Computed values

PBEsol predicts that Ag on a lattice site in diamond (C) (charge state 0, 3 unpaired spins) (remark: from a small supercell, whose images affect the defect strongly) has a diagonal element of the isotropic on-site force-constant matrix of Ag of 35.9 eV/Å².

r²SCAN predicts that H interstitial in 1:3:2 (In:Ga:Zn) amorphous In-Ga-Zn oxide (averaged over O sites with 2 In + 2 Ga neighbours) (remark: a learned potential made the glass; not checked against measurements) has a relative site energy versus the average O site (q = +1) of 0.48 eV.

a mean-field microkinetic model on r2SCAN+rVV10//rev-vdW-DF2 (worse than guessing on published processes) predicts that Ru growth on Ru(0001) by thermal ALD with (trimethylenemethane)Ru(CO)<sub>3</sub>, CH<sub>3</sub>CH<sub>2</sub>I and H<sub>2</sub> pulsed in that order (doses: 10 Pa for 2 s then 100 Pa for 10 s then 100 Pa for 10 s, with 5 s purges, tmm: trimethylenemethane) (remark: this model missed its lab check; the model has no sink for the precursor's carbon, so any that stays limits growth; self-limited growth) has a net Ru loading per cycle at T = 400 °C of 3.6 atoms/nm².

B2GP-PLYP-D3(BJ)//ωB97X-D3(BJ) gives gaseous Li(O2CH) (name: (formato)lithium) (remark: not checked against measurements; more diffuse functions might bind the anion more) an adiabatic electron affinity of 0.19 eV and a first VDE of the corresponding monoanion of 0.22 eV.

RPBE predicts that Cu on Sc's site in L12 Al3Sc (space group Pm-3m) (remark: not checked against measurements) has a lowest principal value of the force dipole tensor (positive when it dilates the crystal) of -2.1 eV, a middle principal value of the elastic dipole tensor P<sub>ij</sub> (positive = expands the crystal) of -2.1 eV and a maximum eigenvalue of the elastic dipole tensor P<sub>ij</sub> (positive = expansive) of -1.0 eV.

LDA on r2SCAN+rVV10 geometries predicts that the Si_Hf defect at the head-to-tail 90° (011) domain wall in Pca21 HfO<sub>2</sub> ((a,c,b) twin with b and c interchanged, q = 0, defect site (0.5, 0.5, 0) in the nonpolar reference cell, 1 defect per 74 Å² of DW, DW migration with each O staying inside its cation tetrahedron) (remark: not checked against measurements; the wall slides freely from some places; only estimated from the clean wall's barrier) has an overall barrier to wall passage through the defect, lower-barrier direction of 0.797 eV and an overall DW propagation barrier across the defect site (harder direction) of 0.826 eV.

r²SCAN predicts that the perfect 60° dislocation in Ge (space group Fd-3m, #227) (Burgers vector 1/2⟨110⟩, line along ⟨110⟩, glide plane (111), core structure: glide set, with a 5/7 ring and a single period, dipole array with cores 20 Å apart) (remark: not checked against measurements; the cell has little or no gap, so it may not be converged; depends a little on where the elastic correction puts the line) has an E<sub>c</sub> at r<sub>0</sub> = b of 0.283 eV/Å.

HSE06 on r2SCAN geometries gives a Zn atom (bonded to 4 O; 3.70 Å from the defect) at interstitial H (charge -1; as H on metal; nearest metals Zn at 1.8 Å, In at 1.9 Å, In at 2.8 Å, Zn at 3.1 Å and Ga at 3.3 Å) in amorphous multicomponent oxide with In, Ga and Zn cations in a mole ratio of 3:1:2 (remark: such values missed their lab check; a learned potential made the glass; usually not the lowest form at this charge) a ⁶⁷Zn quadrupolar coupling constant C_Q of -27.6 MHz.

HSE06 predicts that interstitial N in alpha-quartz SiO2 (space group P3221) (charge -2, spin 1/2, about C1 symmetry, nucleus: O with 2 Si at 1.59 to 1.62 Å, 3.1 Å from the atom with the most spin) (remark: this charge is never the stable one) has an a<sub>iso</sub>(¹⁷O) of -3.09 MHz, an anisotropic ¹⁷O hyperfine coupling constant b (A∥ = a + 2b) of -0.74 MHz, an oxygen-17 quadrupole coupling constant (QCC) of -5.56 MHz, a η<sub>EFG</sub> of 0.08, a Voronoi spin population of the atom of 0.005 electrons and a p-projected spin magnetization within the atom's PAW sphere of 0.002 electrons.

r2SCAN on r2SCAN+rVV10 geometries predicts that intact adsorbed InMe3 on bare C54-TiSi2(001) (coverage 0.64 per nm²) (remark: the thin slab distorts; the surface is metastable, as it has a lower form; at best metastable, as a reacted form is lower) has a Φ (with adsorbate) of 3.90 eV.

r2SCAN+rVV10 gives polar Pca2₁ ZrO<sub>2</sub> containing Sc on 6.25% of cation sites together with compensating O-site vacancies on 1.56% of O sites ((001) film, -2% biaxial strain, Zr<sub>30</sub>Sc<sub>2</sub>O<sub>63</sub> SQS cell, homogeneous polarization switching via the tetragonal phase) (remark: not checked against measurements) a ferroelectric switching barrier of 31.2 meV per formula unit, an E<sub>reversed</sub> − E<sub>initial</sub> (dopants fixed in place) of 4.9 meV per formula unit and a spontaneous polarisation along c, taken as half the switched charge of 55.7 μC cm⁻².

r2SCAN + Boltzmann transport with electron-phonon scattering gives alpha-Ta<sub>2</sub>C (remark: this method missed its lab check on Hall coefficients for a constant mean free path) a normal Hall coefficient at 295 K (low field along a, negative for n-type conduction) of -23.6 ×10⁻¹⁰ m³/C, a R<sub>H</sub> (ordinary, B → 0, B ∥ c, T = 295 K, negative if electron-like) of -16.9 ×10⁻¹⁰ m³/C, an ordinary Hall coefficient R<sub>0</sub> in the weak-field limit at 295 K, averaged over directions (negative for electron-like carriers) of -21.3 ×10⁻¹⁰ m³/C and a phonon-limited Hall mobility at 295 K from direction-averaged transport coefficients of 160 cm²/Vs.